Calculated properties

HfCs₂PAs [Immm] by SevenNet-l3i5 (machine-learned potential) (remark: doubtful: it relaxed to a cell whose proportions differ from the given one's by over 8%) → E_f -0.34 eV atom⁻¹
Ca₂AsVO₆ [Cmc2₁] by PBE+U → E_f -2.66 eV atom⁻¹
CuO [F-43m] by DFT-LDA (remark: doubtful: it includes the strain energy of another functional's geometry) → E_f -0.63 eV atom⁻¹ [experiment: CuO (C2/c): formation enthalpy -37.1 kcal/mol (298 K)]
Ni₂CoTiGe₄ [Pm] by WC → E_f -0.24 eV atom⁻¹
Al₅GaN₆ [P3m1] by r2SCAN meta-GGA (remark: doubtful: it includes the strain energy of another functional's geometry) → E_f -1.44 eV atom⁻¹
ordered CaMg₀.₅Zn₀.₅NI [Cmm2] by PET-OMat-S (machine-learned potential) → E_f -0.77 eV atom⁻¹
PdCoMn₂Ge₂ [P6̄m2] by DFT (PBEsol) → E_f -0.18 eV atom⁻¹
PtCoSi₂ [P2₁] by DFT (PBE) (remark: doubtful: it includes the strain energy of another functional's geometry) → E_f -0.37 eV atom⁻¹